CSe$_{2}$ in P4$_{2}$/mnm, initial structure: P41212 by r²SCAN+rVV10 => energy relative to the P42/mnm phase -8.21 meV/atom
Co$_{4}$Ir in C2/m, -2.4% uniaxial deformation along [100] by PBEsol => magnetic moment 1.1 μB/atom
RuTiSr$_{2}$O$_{6}$ in I4/mmm by mBEEF => magnetic moment 0.2 μB/atom
C$_{8}$H$_{8}$I$_{4}$ in P2$_{1}$/c by r²SCAN+D3(BJ) => volume per atom 15 Å³ per atom
Al$_{3}$CuLiNiY$_{3}$ in P$\bar{6}$2c, biaxially strained by +0.8% in the (0001) plane by r2SCAN => DOS near E$_{F}$ (about ±0.4 eV) 0.727 states/eV per atom, elastic strain energy 0.845 meV/atom, average in-plane stress (tensile positive) 0.878 GPa
C$_{2}$N$_{2}$Te$_{4}$ in P2$_{1}$/c by rVV10 => theoretical minimum direct energy gap 1.032 eV
MnSr$_{3}$O in Pm$\bar{3}$m by PBEsol => formation enthalpy -0.7 eV per atom
LiAlSe2 in Aem2 by TASK => median of the optical transition energies 8.110 eV
TlOCl in Pmmn by r²SCAN+D3(BJ) => lattice parameter a 3.691 angstrom, cell length b 4.212 angstrom, c-axis length 8.113 angstrom, D$_{calc}$ 6.737 g/cm^3, mean nearest-neighbor separation 2.347 angstrom
Mg2Pd5Ag3Au2 in Cm by PBEsol => volume per atom 16 Å³ per atom
Na$_{6}$AsPS$_{8}$ in Pm, +2% uniaxial deformation along [001] by HSE06 => theoretical electronic band gap 3.4 eV
AlNi$_{2}$Hf$_{2}$As in I$\bar{4}$2d, +2% uniaxial deformation along [001] by HSE06 (remark: doubtful) => average electron effective mass 0.42 m_e